{"formula": "ScPt4Zn3", "sg": "#123", "xc": "r2SCAN", "formation energy [eV/atom]": -0.8}
{"formula": "RhPt6Ge", "sg": "#121", "xc": "r2SCAN", "net magnetic moment [μB/atom]": 0.0}
{"formula": "Ga3CrO6", "sg": "#11", "xc": "r2SCAN+U", "density [g/cm³]": 5.64, "energy above competing phases [meV/atom]": 0}
{"formula": "BaPt4Cu", "sg": "P-6m2", "case": "(11-20) surface", "xc": "r2SCAN", "surface energy [J/m2]": 1.5}
{"formula": "SrPr2Sc2O7", "sg": "#36", "xc": "r2SCAN+rVV10", "volume [Å³/atom]": 14}
{"formula": "NdBO3", "sg": "Pnma", "case": "(101) surface, against: SiC", "xc": "band alignment (HSE06, as a correction to r2SCAN)", "remark": "4f levels left out", "barrier for electrons from cubic SiC by HSE06 [eV]": 4.00, "barrier for holes from cubic SiC by HSE06 [eV]": 0.17, "limiting barrier from cubic SiC by HSE06 at the most stable face [eV]": 0.17}
{"formula": "perovskite dysprosium orthogallate", "xc": "r2SCAN", "density [g/cm³]": 8.51, "energy above competing phases [meV/atom]": 25}
{"formula": "LiAlAs", "sg": "P-3m1", "xc": "DD-r2SCANH with spin-orbit coupling", "excess of the least direct gap over the band gap by DD-r2SCANH [eV]": 1.10}
{"formula": "AlB2-type tantalum diboride", "sg": "#191", "case": "compare: mixture", "xc": "PBEsol against the same mixture relaxed again", "energy in PBEsol above the mixture of its competing phases [meV per atom]": 33}
{"formula": "NiAlO2", "sg": "C2/m", "xc": "r2SCAN", "bulk modulus [GPa]": 181}
{"formula": "NaAlSnP2", "sg": "#160", "xc": "r2SCAN+rVV10", "volume [Å³/atom]": 24}
{"formula": "Li8Mg3Zn3S10", "sg": "#25", "xc": "r2SCAN", "net magnetic moment [μB/atom]": 0.0}
{"formula": "Rb5LiPu6Cl36", "sg": "#146", "xc": "r2SCAN+U", "remark": "the magnetic order is undecided", "largest atomic moment [μB]": 3.29, "magnetisation [T]": 0.00, "lead of parallel spins over the best other order [meV per magnetic atom]": -1}
{"formula": "Hf3IrSi3", "sg": "#12", "xc": "r2SCAN", "volume [Å³/atom]": 17}
{"formula": "diiron phosphide (Fe2P)", "sg": "#189", "case": "(10-10) face", "xc": "r2SCAN", "surface energy [J/m2]": 1.8}
{"formula": "Sn3GeTe4", "sg": "#160", "case": "(11-20) face", "xc": "r2SCAN+rVV10", "surface energy [J/m2]": 0.4}